{"compound": "rhombohedral AgAl₆", "space_group": "R3̄", "method": "DFT (r2SCAN)", "λ_dip (reflectance) [nm]": 650, "reflectivity at the dip [%]": 80}
{"compound": "triclinic Li₅Mn₂Fe₃O₁₀", "space_group": "P1̄", "method": "r2SCAN+U", "Mn 3d electron count per atom (filled states)": 5.0, "mean energy of the filled manganese 3d states measured from the valence band edge [eV]": -3.64, "Fe 3d electron count per atom (filled states)": 5.7, "mean energy of the filled iron 3d states measured from the valence band edge [eV]": -6.47, "O 2p electron count per atom (filled states)": 5.2, "mean energy of the filled oxygen 2p states measured from the valence band edge [eV]": -3.44}
{"compound": "orthorhombic Ca₃GaGe₃", "space_group": "Imm2", "method": "DFT (r2SCAN)", "volume-normalised absorption cross-section of a small spherical particle in water over 400–700 nm [μm²/μm³]": 9.9, "volume-normalised absorption cross-section of a small spherical particle in water over 700–1350 nm [μm²/μm³]": 9.1}
{"compound": "monoclinic AgSeCl₄", "space_group": "C2/c", "method": "r2SCAN+rVV10 shifted to the HSE06 gap", "refractive index at 589 nm normal to the ab plane": 0.64, "refractive index nb at 589 nm": 2.12, "n (E ∥ a, λ = 589 nm)": 2.33}
{"compound": "tetragonal KRaBiTeO₆", "space_group": "P4/nmm", "method": "DFT (r2SCAN)", "atomic volume [Å³ per atom]": 16}
{"compound": "hexagonal Y₃Mg₂Cu₃", "space_group": "P6₃/mcm", "method": "DFT (r2SCAN)", "electric field gradient Vzz at Cu [×10²¹ V/m²]": 3.03, "ηQ(Cu)": 0.29, "magnitude of CQ(Cu) [MHz]": 16.1, "highest Cu NQR frequency [MHz]": 8.18}
{"compound": "LiMn2TiO6", "space_group": "P1", "method": "hybrid DFT (HSE06)", "theoretical Eg^dir [eV]": 1.88}
{"compound": "orthorhombic NbNiPd₆", "space_group": "Fmmm", "method": "DFT (r2SCAN)", "shear modulus of elasticity [GPa]": 71.3, "Young's modulus (Y) [GPa]": 191, "lateral contraction ratio ν": 0.34, "crystal density [g/cm^3]": 11.2, "bulk modulus B [GPa]": 197, "universal elastic anisotropy (AU)": 0.87}
{"compound": "Ba4PdBi", "space_group": "C2/c", "method": "DFT (r2SCAN)", "net spin moment μS from a spin-orbit calculation [μB per formula unit]": 0.31}
{"compound": "orthorhombic Ba₂Rh₃Sn₅", "space_group": "Ibam", "method": "DFT (r2SCAN)", "atomic volume [Å³ per atom]": 24}
{"compound": "monoclinic RbBe₂Br₅", "space_group": "C2", "method": "r2SCAN+rVV10", "electron band mass [m₀]": 0.38}
{"compound": "orthorhombic BaTm₂NiO₅", "space_group": "Immm", "method": "r2SCAN+U", "elastic modulus c44 [GPa]": 66.8, "elastic modulus c55 [GPa]": 111, "elastic modulus c66 [GPa]": 49.6}